First-principles data

Crystal; Space group; Case; Functional; Calculated smallest valence-to-conduction band gap at the same k-point [eV]; experiment
Cu2GeS2Te; Imm2; -; HSE12s; 1.449; -
chalcostibite CuSbS2; -; (001) in-plane biaxial strain of -1%; r²SCAN; 1.061; unstrained CuSbS2 (Pnma): smallest direct gap 1.6 eV (300 K, optical absorption)
BaMgZrSe4; P4/nbm; -; GGA-PBEsol; 2.236; -
NaLuO2; P63/mmc; at 2 GPa; DSH; 7.253; -
PbSnTe2; R3m; +2.4% [1-100] uniaxial strain; TASK; 1.611; -
HfSeH2; R3m; -; HSE; 1.322; -
wolframite InTaO4; P2/c; (001) biaxial strain, ε∥ = +1%, ε⊥ = 0; vdW-DF3-opt1; 3.706; -
LiCa2PSe; P4/mmm; -4.5% biaxial strain in the (001) plane, other dimensions held; GGA-PBEsol; 1.157; -